Simulation summary

Compound  Space group  Case  Theory  Result
Pb2GeSe4  #40  -  DFT-PBEsol  volume 27.2 Å³ per atom
RhPt  -  (10-11)-oriented film, ~9 Å thick ({533} of the parent cubic lattice), outermost Pt replaced by Co  DFT-PBEsol  magnetic moment 0.34 μB per atom